DFT results

## α-quartz silica (space group P3_221), nitrogen–nitrogen defect pair (N_O–N_O), charge +1, spin 1/2, about C1 symmetry, nucleus: O with 2 Si at 1.59 to 1.63 Å, 2.74 Å from the atom with the most spin
DD-PBE0 on HSE06 geometries results
Fermi contact hyperfine coupling a_iso of ¹⁷O: -5.40 MHz
anisotropic ¹⁷O hyperfine coupling constant b (A∥ = a + 2b): -1.91 MHz
¹⁷O quadrupole coupling constant: -5.50 MHz
atomic spin population (Voronoi partitioning): 0.009 electrons

## m-hafnium oxide, manganese at the hafnium position, charge +2, spin 5/2, about C1 symmetry, nucleus: O with 1 Mn at 1.88 Å and 3 Hf at 2.18 to 2.31 Å, 1.88 Å from the atom with the most spin
DD-PBE0 on HSE06 geometries results
Fermi contact hyperfine coupling a_iso of ¹⁷O: 1.64 MHz
anisotropic ¹⁷O hyperfine coupling constant b (A∥ = a + 2b): 2.54 MHz
¹⁷O quadrupole coupling constant: -4.78 MHz
atomic spin population (Voronoi partitioning): -0.018 electrons